LiVTeO6 (space group P-31c, #163) was studied in DFT (r2SCAN), where its conduction-band density-of-states effective mass equals 1.9 m_e, its conduction band effective density of states N_c at 300 K equals 6.8e+19 cm^-3, its energy distance from the lowest conduction band to the next equals 0.00 eV, its hole effective mass m_p* equals 3.6 m_e, its hole density-of-states effective mass equals 14 m_e and its effective density of states for holes at T = 300 K equals 1.3e+21 cm^-3.
FrCaAlF6 (space group Imma, #74) was studied in DFT (r2SCAN), where its conduction-band density-of-states effective mass equals 0.47 m_e, its conduction band effective density of states N_c at 300 K equals 8.1e+18 cm^-3, its energy distance from the lowest conduction band to the next equals 1.83 eV, its hole effective mass m_p* equals 9.6 m_e, its hole density-of-states effective mass equals 8.9 m_e and its effective density of states for holes at T = 300 K equals 6.7e+20 cm^-3.
Rb2TiSe2S (space group P-1, #2) was studied in r2SCAN+rVV10, where its conduction-band density-of-states effective mass equals 10 m_e, its conduction band effective density of states N_c at 300 K equals 8e+20 cm^-3, its energy distance from the lowest conduction band to the next equals 0.73 eV, its hole effective mass m_p* equals 4.5 m_e, its hole density-of-states effective mass equals 6.3 m_e and its effective density of states for holes at T = 300 K equals 3.9e+20 cm^-3.
Sr2HgOsO6 (space group R3, #146) was studied in DFT (r2SCAN), where its conduction-band density-of-states effective mass equals 11 m_e, its conduction band effective density of states N_c at 300 K equals 8.6e+20 cm^-3, its ΔE to next CB (same spin) equals 0.03 eV, its hole effective mass m_p* equals 13 m_e, its hole density-of-states effective mass equals 10 m_e and its effective density of states for holes at T = 300 K equals 8.1e+20 cm^-3.
FeO (space group C2/m) was studied in r2SCAN+U, where its conduction-band density-of-states effective mass equals 0.35 m_e, its conduction band effective density of states N_c at 300 K equals 5.3e+18 cm^-3, its ΔE to next CB (same spin) equals 1.24 eV, its hole effective mass m_p* equals 7.3 m_e, its hole density-of-states effective mass equals 20 m_e and its effective density of states for holes at T = 300 K equals 2.3e+21 cm^-3.
PtTi3S8 (space group R-3m) was studied in r2SCAN+rVV10, where its conduction-band density-of-states effective mass equals 0.96 m_e, its conduction band effective density of states N_c at 300 K equals 2.4e+19 cm^-3, its energy distance from the lowest conduction band to the next equals 0.00 eV, its hole effective mass m_p* equals 0.34 m_e, its hole density-of-states effective mass equals 0.90 m_e and its effective density of states for holes at T = 300 K equals 2.2e+19 cm^-3.
Within r2SCAN+U, Co3OF5 (space group P-1) is found to have a conduction-band density-of-states effective mass of 8.2 m_e, a conduction band effective density of states N_c at 300 K of 5.9e+20 cm^-3, a ΔE to next CB (same spin) of 0.08 eV, an E_CBM(opposite spin) − E_CBM of 2.18 eV, a hole effective mass m_p* of 15 m_e and a hole density-of-states effective mass of 8.9 m_e.
Cs6AtBr5 (space group C2/m, #12) was studied in r2SCAN+rVV10, where its conduction-band density-of-states effective mass equals 0.36 m_e, its conduction band effective density of states N_c at 300 K equals 5.5e+18 cm^-3, its energy distance from the lowest conduction band to the next equals 1.21 eV, its hole effective mass m_p* equals 9.9 m_e, its hole density-of-states effective mass equals 14 m_e and its effective density of states for holes at T = 300 K equals 1.3e+21 cm^-3.
Within r2SCAN+rVV10, C12H18BBrN3P (space group P-1, #2) is found to have a conduction-band density-of-states effective mass of 13 m_e, a conduction band effective density of states N_c at 300 K of 1.1e+21 cm^-3, an energy distance from the lowest conduction band to the next of 0.06 eV, a hole effective mass m_p* of 46 m_e, a hole density-of-states effective mass of 13 m_e and an effective density of states for holes at T = 300 K of 1.1e+21 cm^-3.
Within r2SCAN+rVV10, CsUH2Br8 (space group P-1, #2) is found to have a conduction-band density-of-states effective mass of 12 m_e, a conduction band effective density of states N_c at 300 K of 1e+21 cm^-3, a ΔE to next CB (same spin) of 0.01 eV, a hole density-of-states effective mass of 22 m_e, an effective density of states for holes at T = 300 K of 2.6e+21 cm^-3 and a separation of the two highest valence bands in the VBM spin channel of 0.40 eV.
KLi3Pa2Se6 (space group C2/m) was studied in r2SCAN+rVV10, where its conduction-band density-of-states effective mass equals 7.2 m_e, its conduction band effective density of states N_c at 300 K equals 4.9e+20 cm^-3, its ΔE to next CB (same spin) equals 0.05 eV, its hole density-of-states effective mass equals 20 m_e, its effective density of states for holes at T = 300 K equals 2.2e+21 cm^-3 and its separation of the two highest valence bands in the VBM spin channel equals 0.05 eV.
Within r2SCAN+U, CeCoPa2O8 (space group P2/m) is found to have a conduction-band density-of-states effective mass of 19 m_e, a conduction band effective density of states N_c at 300 K of 2.1e+21 cm^-3, a ΔE to next CB (same spin) of 0.00 eV, a hole effective mass m_p* of 7.3 m_e, a hole density-of-states effective mass of 6.7 m_e and an effective density of states for holes at T = 300 K of 4.4e+20 cm^-3.
Within r2SCAN+U, Ba2GaUO6 (space group Fm-3m, #225) is found to have a conduction-band density-of-states effective mass of 6.1 m_e, a conduction band effective density of states N_c at 300 K of 3.8e+20 cm^-3, a ΔE to next CB (same spin) of 0.22 eV, a hole density-of-states effective mass of 35 m_e, an effective density of states for holes at T = 300 K of 5.2e+21 cm^-3 and a separation of the two highest valence bands in the VBM spin channel of 1.00 eV.
Ca2ScUS6 (space group P2_1/c, #14) was studied in DFT (r2SCAN), where its conduction-band density-of-states effective mass equals 4.0 m_e, its conduction band effective density of states N_c at 300 K equals 2e+20 cm^-3, its ΔE to next CB (same spin) equals 0.00 eV, its hole density-of-states effective mass equals 28 m_e, its effective density of states for holes at T = 300 K equals 3.7e+21 cm^-3 and its separation of the two highest valence bands in the VBM spin channel equals 0.00 eV.
Fr3Pu2Cl8 (space group P-1, #2) was studied in r2SCAN+rVV10, where its conduction-band density-of-states effective mass equals 7.6 m_e, its conduction band effective density of states N_c at 300 K equals 5.3e+20 cm^-3, its ΔE to next CB (same spin) equals 0.16 eV, its E_CBM(opposite spin) − E_CBM equals 1.07 eV, its hole density-of-states effective mass equals 13 m_e and its effective density of states for holes at T = 300 K equals 1.1e+21 cm^-3.
Within DFT (r2SCAN), K2Li2ZrO4 (space group C2/m, #12) is found to have a conduction-band density-of-states effective mass of 1.9 m_e, a conduction band effective density of states N_c at 300 K of 6.6e+19 cm^-3, an energy distance from the lowest conduction band to the next of 1.03 eV, a hole effective mass m_p* of 3.8 m_e, a hole density-of-states effective mass of 4.8 m_e and an effective density of states for holes at T = 300 K of 2.6e+20 cm^-3.
Cs2TlSb2Cl9 (space group P-3m1, #164) was studied in r2SCAN+rVV10, where its conduction-band density-of-states effective mass equals 2.2 m_e, its conduction band effective density of states N_c at 300 K equals 8.3e+19 cm^-3, its energy distance from the lowest conduction band to the next equals 0.00 eV, its hole effective mass m_p* equals 1.1 m_e, its hole density-of-states effective mass equals 1.5 m_e and its effective density of states for holes at T = 300 K equals 4.6e+19 cm^-3.
AgAlP2O7 (space group P2_1/c, #14) was studied in DFT (r2SCAN), where its conduction-band density-of-states effective mass equals 0.56 m_e, its conduction band effective density of states N_c at 300 K equals 1e+19 cm^-3, its energy distance from the lowest conduction band to the next equals 1.14 eV, its hole effective mass m_p* equals 25 m_e, its hole density-of-states effective mass equals 21 m_e and its effective density of states for holes at T = 300 K equals 2.4e+21 cm^-3.
HoTmO2(CN2) (space group P3m1, #156) was studied in DFT (r2SCAN), where its conduction-band density-of-states effective mass equals 0.72 m_e, its conduction band effective density of states N_c at 300 K equals 1.5e+19 cm^-3, its energy distance from the lowest conduction band to the next equals 1.21 eV, its hole effective mass m_p* equals 2.9 m_e, its hole density-of-states effective mass equals 8.0 m_e and its effective density of states for holes at T = 300 K equals 5.7e+20 cm^-3.
MgV4O10·4H2O (space group P-1) was studied in r2SCAN+U, where its conduction-band density-of-states effective mass equals 6.8 m_e, its conduction band effective density of states N_c at 300 K equals 4.4e+20 cm^-3, its ΔE to next CB (same spin) equals 0.08 eV, its E_CBM(opposite spin) − E_CBM equals 0.12 eV, its hole effective mass m_p* equals 4.2 m_e and its hole density-of-states effective mass equals 3.8 m_e.
NaAcOSe (space group P4/nmm, #129) was studied in DFT (r2SCAN), where its conduction-band density-of-states effective mass equals 0.27 m_e, its conduction band effective density of states N_c at 300 K equals 3.6e+18 cm^-3, its energy distance from the lowest conduction band to the next equals 0.18 eV, its hole effective mass m_p* equals 1.1 m_e, its hole density-of-states effective mass equals 3.5 m_e and its effective density of states for holes at T = 300 K equals 1.7e+20 cm^-3.
Within DFT (r2SCAN), Hg2O2HBr (space group Cmmm) is found to have a conduction-band density-of-states effective mass of 0.33 m_e, a conduction band effective density of states N_c at 300 K of 4.9e+18 cm^-3, an energy distance from the lowest conduction band to the next of 3.81 eV, a hole effective mass m_p* of 1.6 m_e, a hole density-of-states effective mass of 1.9 m_e and an effective density of states for holes at T = 300 K of 6.8e+19 cm^-3.
TlZnCrF6 (space group P312, #149) was studied in r2SCAN+U, where its conduction-band density-of-states effective mass equals 2.4 m_e, its conduction band effective density of states N_c at 300 K equals 9.1e+19 cm^-3, its ΔE to next CB (same spin) equals 0.29 eV, its E_CBM(opposite spin) − E_CBM equals 0.93 eV, its hole effective mass m_p* equals 3.7 m_e and its hole density-of-states effective mass equals 3.5 m_e.
CsZnPuSe3 (space group Cmcm) was studied in r2SCAN+rVV10, where its conduction-band density-of-states effective mass equals 4.4 m_e, its conduction band effective density of states N_c at 300 K equals 2.3e+20 cm^-3, its ΔE to next CB (same spin) equals 0.06 eV, its E_CBM(opposite spin) − E_CBM equals 1.04 eV, its hole effective mass m_p* equals 1.1 m_e and its hole density-of-states effective mass equals 1.5 m_e.
Within DFT (r2SCAN), RbLiCuF6 (space group Imma, #74) is found to have a conduction-band density-of-states effective mass of 1.5 m_e, a conduction band effective density of states N_c at 300 K of 4.4e+19 cm^-3, a ΔE to next CB (same spin) of 0.27 eV, a hole effective mass m_p* of 16 m_e, a hole density-of-states effective mass of 14 m_e and an effective density of states for holes at T = 300 K of 1.3e+21 cm^-3.
Within r2SCAN+rVV10, C7H10N2O (space group Pca2_1, #29) is found to have a conduction-band density-of-states effective mass of 4.2 m_e, a conduction band effective density of states N_c at 300 K of 2.2e+20 cm^-3, an energy distance from the lowest conduction band to the next of 0.00 eV, a hole effective mass m_p* of 4.1 m_e, a hole density-of-states effective mass of 3.6 m_e and an effective density of states for holes at T = 300 K of 1.7e+20 cm^-3.
PbMoF5 (space group C2/c) was studied in r2SCAN+U, where its conduction-band density-of-states effective mass equals 1.4 m_e, its conduction band effective density of states N_c at 300 K equals 4.1e+19 cm^-3, its ΔE to next CB (same spin) equals 0.32 eV, its hole density-of-states effective mass equals 18 m_e, its effective density of states for holes at T = 300 K equals 1.9e+21 cm^-3 and its separation of the two highest valence bands in the VBM spin channel equals 0.12 eV.
KBS3 (space group P2_1/c, #14) was studied in DFT (r2SCAN), where its conduction-band density-of-states effective mass equals 4.5 m_e, its conduction band effective density of states N_c at 300 K equals 2.4e+20 cm^-3, its energy distance from the lowest conduction band to the next equals 0.00 eV, its hole effective mass m_p* equals 1.8 m_e, its hole density-of-states effective mass equals 2.5 m_e and its effective density of states for holes at T = 300 K equals 1e+20 cm^-3.
Within DFT (r2SCAN), LiBaZr2F11 (space group I4/m, #87) is found to have a conduction-band density-of-states effective mass of 27 m_e, a conduction band effective density of states N_c at 300 K of 3.6e+21 cm^-3, an energy distance from the lowest conduction band to the next of 0.00 eV, a hole effective mass m_p* of 9.1 m_e, a hole density-of-states effective mass of 11 m_e and an effective density of states for holes at T = 300 K of 9.4e+20 cm^-3.
K2LiCoF6 (space group Immm, #71) was studied in r2SCAN+U, where its conduction-band density-of-states effective mass equals 14 m_e, its conduction band effective density of states N_c at 300 K equals 1.2e+21 cm^-3, its ΔE to next CB (same spin) equals 0.16 eV, its hole effective mass m_p* equals 25 m_e, its hole density-of-states effective mass equals 17 m_e and its effective density of states for holes at T = 300 K equals 1.8e+21 cm^-3.
Li7H5O (space group Cmcm, #63) was studied in DFT (r2SCAN), where its conduction-band density-of-states effective mass equals 1.5 m_e, its conduction band effective density of states N_c at 300 K equals 4.7e+19 cm^-3, its energy distance from the lowest conduction band to the next equals 0.72 eV, its hole effective mass m_p* equals 1.8 m_e, its hole density-of-states effective mass equals 9.9 m_e and its effective density of states for holes at T = 300 K equals 7.8e+20 cm^-3.
Within r2SCAN+U, Ca2TaMoO6 (space group P2_1/m, #11) is found to have a conduction-band density-of-states effective mass of 4.7 m_e, a conduction band effective density of states N_c at 300 K of 2.6e+20 cm^-3, a ΔE to next CB (same spin) of 0.00 eV, a hole effective mass m_p* of 3.8 m_e, a hole density-of-states effective mass of 7.6 m_e and an effective density of states for holes at T = 300 K of 5.3e+20 cm^-3.